formula & symmetry & case & functional & result & experiment \\
\hline
vacancy-ordered double perovskite potassium hexachlorotitanate(IV) & - & - & r²SCAN+U+rVV10 & magnetization M 0.0 Bohr magnetons per atom & - \\
In$_3$Te$_4$ & R$\bar{3}$m, #166 & spin-orbit: if heavy & Eliashberg theory (on r²SCAN's linear response, with PBEsol's spin-orbit correction) & isotropic Eliashberg T$_c$ 0.9 K; anisotropic Eliashberg T$_c$ (r2SCAN, with any spin-orbit correction) 0.9 K; dimensionless e-ph coupling constant 0.62; α²F-weighted log-average phonon energy from r2SCAN, including any correction for SOC 4.9 meV; r2SCAN electronic specific heat coefficient γ, including any spin-orbit correction 4.98 mJ/(mol K²); r2SCAN London penetration depth λ$_L$ in the clean limit, including any SOC correction 82 nm & superconducting temperature 1.25 K \\
K$_2$NiF$_5$ & Pnma, #62 & - & r²SCAN+U & compression modulus 46 GPa & - \\
VBO4 & I41/amd & - & r²SCAN & formation energy from the elements -2.3 eV/atom & - \\
SrBeSi & P6$_3$/mmc, #194 & - & r²SCAN & hardening of the highest Raman-active phonon for 1% linear compression 19.2 cm-1 & - \\
Ac$_2$CuO$_4$ & P4/nmm, #129 & - & r²SCAN+U & magnetization M 0.0 Bohr magnetons per atom & - \\
ZnBe$_2$Te$_3$ & P6$_3$mc, #186 & - & r²SCAN & volume per atom 25 Å³ per atom & - \\
GaSbO4 & P-421m & - & r²SCAN+rVV10 & formation energy from the elements -1.9 eV/atom & - \\
α-GeTe & R3m & temperature: 900, bands: hse06, carriers: electrons, doping: 19 & perturbation theory (r²SCAN) & optical dielectric constant (AMSET input) 31.2 & - \\
spinel magnesium chromite & - & - & r²SCAN & largest local moment 2.41 Bohr magnetons; J$_s$ 0.00 T; magnetic energy difference ΔE = E$_{other}$ − E$_{FM}$ (lowest-energy other order) -38 meV per magnetic atom & ordered moment 2.63 μB (for Cr, 4.2 K) \\
ordered GaSb$_{0.75}$As$_{0.25}$ & I$\bar{4}$2m, #121 & - & r²SCAN+rVV10 & volume per atom 27 Å³ per atom & - \\
In3MoS2 & P-6m2 & - & r²SCAN+rVV10 & magnetization M 0.0 Bohr magnetons per atom & - \\